Crystal & Space group & Functional & Result \\
\hline
TcBr3 & Pmmn & r²SCAN+rVV10 & phonon contribution to the Helmholtz free energy (T = 50 K) 25 meV atom⁻¹; phonon contribution to the Helmholtz free energy (T = 100 K) 19 meV atom⁻¹; phonon contribution to the Helmholtz free energy (T = 200 K) -5 meV atom⁻¹; phonon contribution to the Helmholtz free energy (T = 298 K) -41 meV atom⁻¹; phonon contribution to the Helmholtz free energy (T = 600 K) -194 meV atom⁻¹; phonon contribution to the Helmholtz free energy (T = 1000 K) -457 meV atom⁻¹ \\
Nb3O7F & Cm & r2SCAN & elastic modulus c$_{44}$ 58.7 GPa; elastic modulus c$_{55}$ 59.0 GPa; elastic modulus c$_{66}$ 108 GPa; elastic modulus c$_{15}$ -1.8 GPa; elastic modulus c$_{25}$ 2.5 GPa; elastic modulus c$_{35}$ -1.2 GPa \\